Calculated properties

When copper incorporated on the lanthanum sublattice in A-La2O3 (charge +1, spin 1/2, about C1 symmetry, nucleus: La with 7 O at 2.33 to 2.78 Å, 2.78 Å from the atom with the most spin) is calculated with PBEsol on HSE06 geometries (remark: a lower, rearranged state exists; the isotropic part lacks core polarization), the isotropic hyperfine constant a_iso of ¹³⁹La is -8.85 MHz and the anisotropic ¹³⁹La hyperfine coupling constant b (A∥ = a + 2b) is -0.66 MHz.
We ran HSE06 on a defect pair of lanthanum incorporated on the hafnium sublattice and lanthanum incorporated on the hafnium sublattice in baddeleyite-type HfO2 (charge -1, spin 1/2, about C1 symmetry, nucleus: La with 7 O at 2.24 to 2.44 Å, part of the defect, 4.36 Å from the atom with the most spin) (remark: this charge is never the stable one; the isotropic part lacks core polarization) and found that its isotropic hyperfine constant a_iso of ¹³⁹La is 8.70 MHz and its anisotropic ¹³⁹La hyperfine coupling constant b (A∥ = a + 2b) is 2.97 MHz.
When a defect pair of lanthanum incorporated on the zirconium sublattice and titanium incorporated on the zirconium sublattice in monoclinic ZrO2 (P21/c) (charge 0, spin 1/2, about C1 symmetry, nucleus: La with 7 O at 2.24 to 2.50 Å, part of the defect, 4.49 Å from the atom with the most spin) is calculated with r²SCAN on HSE06 geometries (remark: a lower, rearranged state exists; the isotropic part lacks core polarization), the isotropic hyperfine constant a_iso of ¹³⁹La is 63.9 MHz and the anisotropic ¹³⁹La hyperfine coupling constant b (A∥ = a + 2b) is 15.9 MHz.
When a defect pair of lanthanum incorporated on the zirconium sublattice and lanthanum incorporated on the zirconium sublattice in ZrHfO4 (Pc) (polar orthorhombic phase, Hf and Zr in alternate (001) planes, charge -1, spin 1/2, about C1 symmetry, nucleus: La with 8 O at 2.23 to 2.97 Å, part of the defect, 5.79 Å from the atom with the most spin) is calculated with DD-PBE0 on HSE06 geometries (remark: this charge is never the stable one; the isotropic part lacks core polarization), the isotropic hyperfine constant a_iso of ¹³⁹La is -0.44 MHz and the anisotropic ¹³⁹La hyperfine coupling constant b (A∥ = a + 2b) is 0.13 MHz.
When a defect pair of lanthanum incorporated on the aluminum sublattice and lanthanum incorporated on the aluminum sublattice in alpha-Al2O3 (R-3c) (charge -1, spin 1/2, about C1 symmetry, nucleus: La with 10 O at 2.18 to 3.04 Å, part of the defect and with the most spin) is calculated with PBEsol on HSE06 geometries (remark: hardly checked against measurements for such a metal; the orbital term is left out, and may be large; the isotropic part lacks core polarization), the isotropic hyperfine constant a_iso of ¹³⁹La is 292 MHz and the anisotropic ¹³⁹La hyperfine coupling constant b (A∥ = a + 2b) is 8.02 MHz.